First-principles data

PBEsol+DMFT predicts that TaPd (P4/nmm) has a largest local d moment surviving at long times in the paramagnet of 0.000 μB, a maximum instantaneous local moment of a d shell of 0.820 μB and a quasiparticle mass enhancement 1/Z of 1.008.